Calculated properties

Q: What does the study of doping limits (r2SCAN+rVV10, against HSE06's band edges) give for AgGa₅Se₈ [No. 111]?
A: The n-type doping limit below the conduction-band bottom is 0.48 eV and the p-type doping limit above the valence-band top is 0.02 eV.

Q: What does the study of doping limits (r2SCAN, against HSE06's band edges) give for Ca₃Ga₂P₄ [No. 15]?
A: The n-type doping limit below the conduction-band bottom is 0.282 eV and the p-type doping limit above the valence-band top is -0.37 eV.

Task: estimate the the study of doping limits (r2SCAN, against HSE06's band edges) result for LaWN3 [R3c].
Answer: n-type doping limit below the conduction-band bottom -0.439 eV

Q: What does the study of doping limits (r2SCAN+rVV10, against HSE06's band edges) give for CaCd2P2 [P-3m1]?
A: The n-type doping limit below the conduction-band bottom is 0.35 eV and the p-type doping limit above the valence-band top is -0.61 eV.

Task: estimate the the study of doping limits (r2SCAN, against HSE06's band edges) result for RbBS2 [R-3c].
Answer: n-type doping limit below the conduction-band bottom 0.96 eV

Task: estimate the the study of doping limits (r2SCAN+rVV10, against HSE06's band edges) result for wurtzite-derived Zn₂PN₃.
Answer: n-type doping limit below the conduction-band bottom 0.73 eV, p-type doping limit above the valence-band top 0.49 eV and higher doping limit 0.73 eV

Q: What does the study of doping limits (r2SCAN, against HSE06's band edges) give for kesterite-type Ag₂ZnGeS₄?
A: The n-type doping limit below the conduction-band bottom is 0.56 eV, the p-type doping limit above the valence-band top is 0.22 eV and the lower doping limit is 0.22 eV.

Task: estimate the the study of doping limits (r2SCAN, against HSE06's band edges) result for Sc₃AlO₆ [No. 148].
Answer: n-type doping limit below the conduction-band bottom 0.33 eV and p-type doping limit above the valence-band top 0.93 eV